First-principles data

Compound; Space group; Functional; Remark; Result
P63/mmc Zr(0001) on P63/mmc BN(0001); -; r²SCAN+rVV10; this method failed a lab check: work of separation; work of separation 0.720 J/m²
cubic intermetallic ErOs(211) surface; No. 221; PBEsol; perhaps lowered by a distortion; surface energy per unit area 1.65 J/m²
ZnTe/ZnTe₀.₄₃₇₅S₀.₅₆₂₅ heterostructure on InP(001); -; HSE06 with spin–orbit coupling; -; "conduction band offset of the second layer with respect to the first layer -0.527 eV; valence band offset of the first layer with respect to the second layer 0.555 eV; calculated band gap of the first layer 2.02 eV; calculated band gap of the second layer 2.05 eV"
Na₂HgO₂(001) (I4/mmm)/La₂O₃(0001) (P-3m1) stack; -; r²SCAN+rVV10; -; "work of separation 0.633 J/m²; d_min (film–substrate) 2.28 Å; interface dipole -1.30 eV"
PtO2 on MgAl2S4; -; r²SCAN+rVV10 with HSE06 band edges; -; conduction band offset of the top layer with respect to the bottom layer -1.83 eV
hexagonal LiSi₂N₃; No. 169; r2SCAN; -; calculated minimum direct band gap 4.83 eV
In₀.₃₇₅Ga₀.₆₂₅As₀.₈₇₅Sb₀.₁₂₅/GaSb₀.₄₃₇₅As₀.₅₆₂₅ heterostructure on InP(001); -; HSE06 with spin–orbit coupling; -; "conduction band offset of the second layer with respect to the first layer 0.366 eV; valence band offset of the first layer with respect to the second layer -0.177 eV; calculated band gap of the first layer 0.502 eV; calculated band gap of the second layer 0.690 eV"
hexagonal Hf₆BTe₂; No. 189; r2SCAN; -; atomic volume 19.6 Å³ per atom
CdBr₂(0001) (P6₃mc) [4H polytype]/Ag₃AsSe₃(11-20) (R3c) heterojunction; -; r²SCAN+rVV10 with HSE06 band edges; -; "valence band offset of the film with respect to the substrate -2.86 eV; conduction band offset of the film with respect to the substrate -0.317 eV"
Si/Sn₀.₀₃₁₂₅Ge₀.₉₆₈₇₅ heterostructure on Si₀.₉₅₃Ge₀.₀₄₇(110); -; HSE06 with spin–orbit coupling; -; "conduction band offset of the second layer with respect to the first layer 0.0746 eV; valence band offset of the first layer with respect to the second layer -1.13 eV; calculated band gap of the first layer 1.11 eV; calculated band gap of the second layer 0.0581 eV"
Ba₃SnO(100) (Pm-3m)/NaCl(100) (Fm-3m) stack; -; r²SCAN+rVV10; -; "d_min (film–substrate) 2.60 Å; interface dipole 0.892 eV"
trigonal intermetallic Lu₂AgGa₃(10-13) surface; No. 156; r2SCAN; -; surface energy per unit area 1.31 J/m²
ZrO₂(100) (P4₂/nmc)/MgSe₂(110) (Pa-3) stack; -; r²SCAN+rVV10; -; "work of separation 1.56 J/m²; d_min (film–substrate) 1.96 Å; interface dipole -2.09 eV"
P4/nmm LiOH(001) on I4mm BaSrTi2O6(110) [perovskite (100)]; -; r²SCAN+rVV10; -; "work of separation 0.665 J/m²; d_min (film–substrate) 1.55 Å; interface dipole -2.35 eV"
Pa-3 ZnSe2(110) on P63/mmc MoTe2(0001); -; r²SCAN+rVV10; -; "work of separation 0.313 J/m²; d_min (film–substrate) 3.03 Å; interface dipole 0.337 eV"
CaF₂(110) (Fm-3m)/Cu₂GeSe₃(010) (Cc) heterojunction; -; r²SCAN+rVV10 with HSE06 band edges; -; "valence band offset of the film with respect to the substrate -5.54 eV; conduction band offset of the film with respect to the substrate 3.47 eV"